harmonic transition-state theory on rev-vdW-DF2 predicts that isomerization of the cyclic adsorbate cyclo[C(C)CCHCHCH]* to ring-opened CCHCHCHCC* on Ru(0001) (remark: this method missed its lab check on barriers) has a decadic logarithm of the forward rate coefficient in s⁻¹ at 200 °C of 5.7, a decadic logarithm of the forward rate coefficient in s⁻¹ at 300 °C of 7.2, a decadic logarithm of the forward rate coefficient in s⁻¹ at 400 °C of 8.3 and a log10 of the reverse rate constant in s⁻¹ at 300 °C of 3.0.
harmonic transition-state theory on optB88-vdW//rev-vdW-DF2 predicts that the elementary step MoO2Br2* + Si* → MoO2Br* + SiBr* on Mo(111) (remark: the same calculation in rev-vdW-DF2 missed its lab check on barriers; a reactant or product has no intact minimum) has a common logarithm of the rate constant of the forward reaction in s⁻¹ per site, at 200 °C and unit coverages of 2.5, a common logarithm of the rate constant of the forward reaction in s⁻¹ per site, at 300 °C and unit coverages of 4.2 and a common logarithm of the rate constant of the forward reaction in s⁻¹ per site, at 400 °C and unit coverages of 5.4.